Simulation summary

| Formula | Symmetry | Functional | Transverse elastic wave velocity in the polycrystal [km s⁻¹] | Debye temperature from elastic wave velocities [K] |
|---|---|---|---|---|
| Cd2Hg4Se3S3 | P1, No. 1 | Stillinger-Weber (force field) | 1.901 | 212.4 |